Computed values

## B2 ScRu
SevenNet-l3i5 (machine-learned potential) results
Voigt–Reuss–Hill shear modulus: 41.64 GPa
VRH Young's modulus: 113.8 GPa
C11: 225.6 GPa
C12: 99.60 GPa
C44: 31.38 GPa
Poisson's ratio (Voigt–Reuss–Hill average): 0.366
expt.: Young's modulus 155 GPa (B2)

## HgCdSeTe (space group P3m1)
PBEsol results
Voigt–Reuss–Hill shear modulus: 13.45 GPa
VRH Young's modulus: 36.71 GPa
C11: 63.75 GPa
C12: 38.45 GPa
C13: 31.79 GPa
C33: 77.00 GPa

## sphalerite-type CdSe
LDA results
Voigt–Reuss–Hill shear modulus: 16.34 GPa
VRH Young's modulus: 44.81 GPa
C11: 70.45 GPa
C12: 51.98 GPa
C44: 23.93 GPa
expt.: CdSe (F-43m): Young's modulus 53 GPa (film, on GaSb (211)B substrate, nanoindentation); CdSe (P63mc): shear modulus 15.3 GPa

## SnCd₅O₆ (tin cadmium oxide) (space group P31m)
MACE-MPA-0 (machine-learned potential) results
Voigt–Reuss–Hill shear modulus: 17.31 GPa
VRH Young's modulus: 48.54 GPa
C11: 110.9 GPa
C12: 72.72 GPa
C13: 68.00 GPa
C33: 107.0 GPa